Computed values

Be on Al's site next to Li on Al's site in wurtzite AlN [P63mc] (charge -1, spin 1, about C1 symmetry, nucleus: Al with 4 N at 1.88 to 1.89 Å, 1.89 Å from the atom with the most spin) was studied in DD-PBE0 on HSE06 geometries (remark: the isotropic part lacks core polarization), where its a_iso(²⁷Al) equals -14.8 MHz and its ²⁷Al anisotropic hyperfine constant b (A∥ = a + 2b) equals 0.61 MHz.